When lutetium indium oxide (Lu5In3O) [I4/mcm] is calculated with DFT (r2SCAN), the reflectance at 450 nm is 39 %, the reflectance at 550 nm is 58 %, the reflectance at 633 nm is 59 % and the reflectance at 650 nm is 59 %.
When EuAs2O6 [P-31m] is calculated with DFT (r2SCAN), the reflectance at 450 nm is 10 %, the reflectance at 550 nm is 8 %, the reflectance at 633 nm is 6 % and the reflectance at 650 nm is 6 %.
When intermetallic SrCu2Al2 [P4/nmm] is calculated with DFT (r2SCAN), the reflectance at 450 nm is 64 %, the reflectance at 550 nm is 65 %, the reflectance at 633 nm is 74 % and the reflectance at 650 nm is 73 %.
When intermetallic YCd3 [Fm-3m] is calculated with DFT (r2SCAN), the reflectance at 450 nm is 58 %, the reflectance at 550 nm is 58 %, the reflectance at 633 nm is 62 % and the reflectance at 650 nm is 62 %.
When Au3GeBi2 [Imm2] is calculated with DFT (r2SCAN), the reflectance at 450 nm is 71 %, the reflectance at 550 nm is 73 %, the reflectance at 633 nm is 72 % and the reflectance at 650 nm is 73 %.
When calcium rhodium iridium silicide (CaRhIrSi2) [I-4m2] is calculated with DFT (r2SCAN), the reflectance at 450 nm is 38 %, the reflectance at 550 nm is 48 %, the reflectance at 633 nm is 50 % and the reflectance at 650 nm is 51 %.
We ran DFT (r2SCAN) on calcium aluminum germanide (CaAlGe) [P63/mmc] and found that its reflectance at 450 nm is 50 %, its reflectance at 550 nm is 48 %, its reflectance at 633 nm is 51 % and its reflectance at 650 nm is 52 %.
When gadolinium nickel arsenide (GdNi2As2) [I4/mmm] is calculated with DFT (r2SCAN), the reflectance at 450 nm is 40 %, the reflectance at 550 nm is 48 %, the reflectance at 633 nm is 53 % and the reflectance at 650 nm is 54 %.
We ran DFT (r2SCAN) on YbAl2 [Fd-3m] and found that its reflectance at 450 nm is 63 %, its reflectance at 550 nm is 55 %, its reflectance at 633 nm is 55 % and its reflectance at 650 nm is 55 %.
When intermetallic La3Ni2PdSn3 [P-62m] is calculated with DFT (r2SCAN), the reflectance at 450 nm is 53 %, the reflectance at 550 nm is 53 %, the reflectance at 633 nm is 53 % and the reflectance at 650 nm is 54 %.
When Pd2Au [Immm] is calculated with DFT (r2SCAN), the reflectance at 450 nm is 58 %, the reflectance at 550 nm is 64 %, the reflectance at 633 nm is 67 % and the reflectance at 650 nm is 67 %.
We ran DFT (r2SCAN) on HfRh5In4 [P4/mmm] and found that its reflectance at 450 nm is 42 %, its reflectance at 550 nm is 45 %, its reflectance at 633 nm is 48 % and its reflectance at 650 nm is 47 %.
When calcium nickel ruthenium boride (Ca3Ni6RuB2) [R-3m] is calculated with DFT (r2SCAN), the reflectance at 450 nm is 50 %, the reflectance at 550 nm is 52 %, the reflectance at 633 nm is 60 % and the reflectance at 650 nm is 61 %.
When barium copper gallium silicide (Ba2Cu6GaSi) [R-3m] is calculated with DFT (r2SCAN), the reflectance at 450 nm is 47 %, the reflectance at 550 nm is 52 %, the reflectance at 633 nm is 57 % and the reflectance at 650 nm is 59 %.
When intermetallic Ca3Ga11 [Immm] is calculated with DFT (r2SCAN), the reflectance at 450 nm is 67 %, the reflectance at 550 nm is 63 %, the reflectance at 633 nm is 63 % and the reflectance at 650 nm is 63 %.
We ran DFT (r2SCAN) on intermetallic La2Pt9Al16 [Immm] and found that its reflectance at 450 nm is 45 %, its reflectance at 550 nm is 50 %, its reflectance at 633 nm is 53 % and its reflectance at 650 nm is 53 %.
When intermetallic ZrCo2Ga3 [P6/mmm] is calculated with DFT (r2SCAN), the reflectance at 450 nm is 40 %, the reflectance at 550 nm is 46 %, the reflectance at 633 nm is 50 % and the reflectance at 650 nm is 51 %.
We ran DFT (r2SCAN) on TiCu5Zn2 [I4/mmm] and found that its reflectance at 450 nm is 59 %, its reflectance at 550 nm is 54 %, its reflectance at 633 nm is 52 % and its reflectance at 650 nm is 51 %.
We ran DFT (r2SCAN) on barium nickel palladium antimonide (BaNiPdSb2) [I-4m2] and found that its reflectance at 450 nm is 37 %, its reflectance at 550 nm is 41 %, its reflectance at 633 nm is 50 % and its reflectance at 650 nm is 52 %.
We ran DFT (r2SCAN) on intermetallic SrCrIn5 [P4/mmm] and found that its reflectance at 450 nm is 69 %, its reflectance at 550 nm is 67 %, its reflectance at 633 nm is 69 % and its reflectance at 650 nm is 69 %.
We ran DFT (r2SCAN) on strontium indium germanide (Sr2In3Ge) [Cm] and found that its reflectance at 450 nm is 57 %, its reflectance at 550 nm is 58 %, its reflectance at 633 nm is 54 % and its reflectance at 650 nm is 52 %.
We ran DFT (r2SCAN) on CaBe2Ge2-type Ir2TbSi2 and found that its reflectance at 450 nm is 45 %, its reflectance at 550 nm is 48 %, its reflectance at 633 nm is 54 % and its reflectance at 650 nm is 54 %.
When Co2YGeB [I4mm] is calculated with DFT (r2SCAN), the reflectance at 450 nm is 42 %, the reflectance at 550 nm is 42 %, the reflectance at 633 nm is 47 % and the reflectance at 650 nm is 49 %.
We ran DFT (r2SCAN) on intermetallic Y2RuGa8 [P4/mmm] and found that its reflectance at 450 nm is 60 %, its reflectance at 550 nm is 64 %, its reflectance at 633 nm is 63 % and its reflectance at 650 nm is 63 %.